Mg4 Ni1 Pt1 S8 (C2/m, No. 12) (+0.8% strain applied along the [100] axis) was studied in HSE06, where its calculated energy band gap equals 0.00 eV.
Within HSE06, As7 B3 Ga4 (R3m, No. 160) (biaxially strained by +2% in the (0001) plane, cell otherwise fixed) is found to have a calculated energy band gap of 0.86 eV.